First-principles data

formula	space group	theory	minimum nearest-neighbour distance [Å]
monoclinic HfTaNiSi$_{2}$	C2/m, monoclinic	r2SCAN	2.227